DFT results

Compound; Space group; Case; Functional; Remark; Substitution energy E_sub [eV]
CdZn₂Se₃; P3m1; Cu substitutional on Zn (site 1 of 2), 1 in every 8 substituted; DFT-LDA; doubtful: it includes the strain energy of another functional's geometry; 1.51
Ba₃LaTe₄; Cmmm; K substitutional on Ba (site 1 of 2), 1 in every 12 substituted; PET-MAD-S 1.6 (machine-learned potential); -; 0.34